{"formula": "rock-salt NbC", "sg": "Fm-3m", "case": "on the lattice of NbN", "xc": "PBE", "DOS near E_F (about ±0.2 eV) [states/eV per atom]": 0.343, "average Fermi velocity [10⁵ m/s]": 8.507}
{"formula": "Nb3TiN4", "sg": "P-6m2", "case": "-3% biaxial strain in the (0001) plane", "xc": "PBE", "DOS near E_F (about ±0.2 eV) [states/eV per atom]": 0.325, "strain energy [meV/atom]": 44.72, "avg. in-plane stress (+ = tension) [GPa]": -23.38}
{"formula": "Ta2Nb2CN3", "sg": "Cm", "xc": "LAK", "DOS near E_F (about ±0.2 eV) [states/eV per atom]": 0.292}
{"formula": "RuCoNi₂", "sg": "F-43m, No. 216", "case": "at the lattice parameters of MnCoNi₂", "xc": "PBEsol", "remark": "doubtful", "DOS near E_F (about ±0.2 eV) [states/eV per atom]": 1.620}
{"formula": "MoAg", "sg": "Cmmm", "case": "-2% uniaxial strain along [001]", "xc": "LDA", "DOS near E_F (about ±0.2 eV) [states/eV per atom]": 0.719, "average Fermi velocity [10⁵ m/s]": 5.680}
{"formula": "TaNb₂N₃", "sg": "P-3m1, No. 164", "xc": "rSCAN", "DOS near E_F (about ±0.2 eV) [states/eV per atom]": 0.435}
{"formula": "Li₃Cd", "sg": "Fm-3m, No. 225", "xc": "PBEsol", "DOS near E_F (about ±0.2 eV) [states/eV per atom]": 0.455, "average Fermi velocity [10⁵ m/s]": 7.703, "modulus of rigidity (Hill average) [GPa]": 9.27, "modulus of elasticity (Hill average) [GPa]": 24.72, "single-crystal elastic constant C11 [GPa]": 27.85, "single-crystal elastic constant C12 [GPa]": 23.25}
{"formula": "Ti3C2", "sg": "R3m", "xc": "optB86b-vdW", "DOS near E_F (about ±0.2 eV) [states/eV per atom]": 0.463}
{"formula": "TiAgCu₂", "sg": "Fm-3m, No. 225", "xc": "SCAN", "DOS near E_F (about ±0.2 eV) [states/eV per atom]": 0.713, "average Fermi velocity [10⁵ m/s]": 3.607}
{"formula": "W₂MoCrN₄", "sg": "Cm, No. 8", "case": "-1.5% biaxial strain parallel to (100)", "xc": "PBEsol", "remark": "doubtful", "DOS near E_F (about ±0.2 eV) [states/eV per atom]": 0.561}
{"formula": "ordered Ge₀.₆₂₅Sn₀.₃₇₅", "sg": "Pmm2, No. 25", "xc": "PBEsol", "remark": "doubtful", "DOS near E_F (about ±0.2 eV) [states/eV per atom]": 0.051}
{"formula": "GaBNSb", "sg": "R3m, No. 160", "case": "external pressure of 9 GPa", "xc": "LAK", "DOS near E_F (about ±0.2 eV) [states/eV per atom]": 0.090}